Calculations on a surface Hf atom (bonded to 6 O, and to Br of the adsorbate; 1.8 Å below the adsorbate-free surface's top heavy atom) beside the adsorbed product of the step O-HfBr3* + H2O → O-HfBr2(OH)* + HBr (earlier: HfBr4 binds at O-H and loses Br as HBr) on hydroxyl-covered monoclinic HfO2(-111) with OH densities of 2.3 nm⁻² (terminal) and 2.3 nm⁻² (bridging) (0.76 nm⁻² coverage) with r2SCAN on r2SCAN+rVV10 geometries (remark: the product may have lower forms) yield a Bader charge of Hf (ground state) of 2.63 e and a Bader charge of Hf (with the core hole, counting its charge) of 2.75 e.